Simulation summary

TiNb3Co7Cu intermetallic [Cm, #8] / HSE / density of states within about 0.4 eV of the Fermi level: 0.739 states/eV per atom
ZrPtSe2Te2 [P-3m1], neutral Te vacancy, 24-atom cell / HSE06+D3(BJ) / density of states within about 0.4 eV of the Fermi level: 0.274 states/eV per atom
CaZrCu2 intermetallic [P4/mmm, #123], Ta-for-Zr substitution (Ta_{Zr}), site fraction 1/8 / BEEF-vdW / density of states within about 0.4 eV of the Fermi level: 0.814 states/eV per atom
Sc8Ni6InSn [P2/m] / DFT-LDA / density of states within about 0.4 eV of the Fermi level: 0.727 states/eV per atom
AgCu2Al4 [R-3m], Zn substituting for Al (next to 12 Al), 1 in 16 / HSE / density of states within about 0.4 eV of the Fermi level: 0.228 states/eV per atom
Ca2AgGa6Sn intermetallic [P-4m2, #115] / r2SCAN-L / density of states within about 0.4 eV of the Fermi level: 0.240 states/eV per atom
strontium silver zinc phosphide (Sr3Ag2Zn2P4) [P-3m1, #164], Te-for-P substitution (Te_{P}) (3-fold site), site fraction 1/12 / GGA-PBEsol / density of states within about 0.4 eV of the Fermi level: 0.234 states/eV per atom
paramelaconite (Cu4O3), Ge-for-Cu substitution (Ge_{Cu}) (4-fold site), site fraction 1/16 / GGA-PBEsol (remark: doubtful: it relaxed to a cell whose proportions differ from the given one's by over 8%) / density of states within about 0.4 eV of the Fermi level: 0.421 states/eV per atom / spin polarisation near the Fermi level: -3.44 % / net spin moment of the cell: 2.098 μB / largest spin moment on one atom: 0.342 μB
ruthenium metal, Li substitutional (Li_{Ru}), site fraction 1/36 / HSE / density of states within about 0.4 eV of the Fermi level: 0.633 states/eV per atom
La3YPt8 intermetallic [Cm, #8], Ni-for-Pt substitution (Ni_{Pt}) (site 1 of 4), site fraction 1/24 / r²SCAN / density of states within about 0.4 eV of the Fermi level: 0.482 states/eV per atom
Y3Ag3Al8 intermetallic [C2/m, #12] / DFT-LDA / density of states within about 0.4 eV of the Fermi level: 0.359 states/eV per atom
CaHf2Ni9 [C2/m] / r²SCAN / density of states within about 0.4 eV of the Fermi level: 0.870 states/eV per atom / spin polarisation near the Fermi level: -26.12 % / largest spin moment on one atom: 0.308 μB
MgZnGa intermetallic [P-6m2, #187] / HSE / density of states within about 0.4 eV of the Fermi level: 0.249 states/eV per atom
aluminum [I4/mmm, #139], Ru substitutional (Ru_{Al}), with 3.12% ruthenium / GGA-PBEsol / density of states within about 0.4 eV of the Fermi level: 0.387 states/eV per atom
AsP [P21/m], Pb substituting for As, 1 in 16 / TASK / density of states within about 0.4 eV of the Fermi level: 0.092 states/eV per atom
Ba2Au3InGa4 [P-4m2], neutral Ga-on-Au antisite (5-fold site), 30-atom cell / r²SCAN / density of states within about 0.4 eV of the Fermi level: 0.445 states/eV per atom
titanium niobium germanide (Ti3Nb3Ge4) [Amm2, #38] / HSE / density of states within about 0.4 eV of the Fermi level: 0.299 states/eV per atom
CaY2Ag6 intermetallic [P6/mmm, #191], neutral Y vacancy (V_{Y}), 27-site supercell / HSE / density of states within about 0.4 eV of the Fermi level: 0.464 states/eV per atom
BaAl4 intermetallic [I4/mmm, #139], K-for-Ba substitution (K_{Ba}), with 20% potassium / r²SCAN / density of states within about 0.4 eV of the Fermi level: 0.239 states/eV per atom
Si5C [P-3m1, #164] / GGA-PBEsol / density of states within about 0.4 eV of the Fermi level: 0.146 states/eV per atom
molybdenum rhenium selenide (Mo3ReSe8) [Imm2, #44], P-for-Se substitution (P_{Se}) (site 4 of 4), site fraction 1/16 / mBEEF / density of states within about 0.4 eV of the Fermi level: 0.192 states/eV per atom
Rh4InSn6 intermetallic [I-42m, #121] / GGA-PBEsol / density of states within about 0.4 eV of the Fermi level: 0.379 states/eV per atom
zinc lead selenide (Zn3PbSe4) [Pm-3m, #221] / r²SCAN / density of states within about 0.4 eV of the Fermi level: 0.157 states/eV per atom / shear modulus (Hill average): 33.94 GPa / Young's modulus (Hill average): 87.22 GPa / Poisson's ratio (Hill average): 0.285 / longitudinal speed of sound in a polycrystal: 4.043 km/s / transverse speed of sound in a polycrystal: 2.217 km/s
molybdenum rhenium sulfide (Mo3Re2S10) [Cm, #8] / r²SCAN / density of states within about 0.4 eV of the Fermi level: 0.331 states/eV per atom
scandium tin germanide (ScSn2Ge) [Cmcm, #63] / WC / density of states within about 0.4 eV of the Fermi level: 0.426 states/eV per atom
ordered Sn0.4Ge0.6 [Cm, #8], neutral Ge vacancy (V_{Ge}) (next to 3 Ge and 1 Sn), 30-site supercell / r²SCAN (remark: doubtful: a label or description may not fit the structure that was computed) / density of states within about 0.4 eV of the Fermi level: 0.213 states/eV per atom
tantalum niobium antimonide (TaNb14Sb) [P4/mmm, #123] / AM05 / density of states within about 0.4 eV of the Fermi level: 1.185 states/eV per atom
Fe2IrCo2NiGa2 [P-4m2, #115] / vdW-DF-C09 / density of states within about 0.4 eV of the Fermi level: 0.707 states/eV per atom / spin polarisation near the Fermi level: -42.24 % / largest spin moment on one atom: 2.715 μB
titanium indium sulfide (Ti3InS6) [R-3, #148] / BEEF-vdW (remark: doubtful) / density of states within about 0.4 eV of the Fermi level: 0.428 states/eV per atom
D022 TiAl3 [I4/mmm], Zr substituting for Al (site 1 of 2), 1 in 27 / GGA-PBEsol / density of states within about 0.4 eV of the Fermi level: 0.481 states/eV per atom
Ca2Ir3ZnGa4 intermetallic [P-4m2, #115] / vdW-DF / density of states within about 0.4 eV of the Fermi level: 0.463 states/eV per atom
yttrium gallium oxide (Y3GaO) [Cmcm, #63], Cd-for-Ga substitution (Cd_{Ga}), site fraction 1/6 / r2SCAN-L / density of states within about 0.4 eV of the Fermi level: 0.707 states/eV per atom